First-principles data

adsorbate-free GaSb(110), neutral In atom on Ga's site, 1.58 nm² supercell by RPBE//r²SCAN+rVV10 (remark: r2SCAN+rVV10 missed its lab check) => segregation energy from the sixth atomic layer to the top atomic layer (negative if favourable) -0.21 eV, segregation energy from the sixth atomic layer to the second atomic layer (negative if favourable) -0.15 eV, segregation energy from the sixth atomic layer to the third atomic layer (negative if favourable) 0.00 eV, segregation energy from the sixth atomic layer to the fourth atomic layer (negative if favourable) -0.01 eV